First-principles data

At the ωB97M-V//ωB97X-D3(BJ) level, the gas-phase reaction MoO2Br2 + SiH(OSiH3)3 → MoH(O)2Br + SiBr(OSiH3)3 (second reactant: a molecular model of a hydride; surface modeled: silica) (remark: not checked against measurements) shows a Gibbs energy of reaction at 300 °C and 1 bar of 19.0 kJ/mol and a Gibbs energy of reaction at 400 °C and 1 bar of 17.8 kJ/mol.